Simulation summary

crystal  symmetry  functional  cell volume per atom [Å³ per atom]
KAgCdSeS  P-1  optB88-vdW  26.7